Computed values

| Compound | System | Functional | Remark | Shortest Ru-Ru bond distance [angstrom] | Longest Ru–Ru bond length [angstrom] | d(Ru–Cl_ads) [angstrom] |
|---|---|---|---|---|---|---|
| adsorbate-free Ru(0001) | surface Ru atom (bonded to 9 Ru, and to Cl of the adsorbate; level with the adsorbate-free surface's top heavy atom; one of 6 alike) beside reacted GaCl3 (split into ClGa (on Ru) and 2 × Cl (on Ru)), surface concentration Γ = 0.99 nm⁻² | r2SCAN+rVV10 | other products may be lower | 2.58 | 2.73 | 2.47 |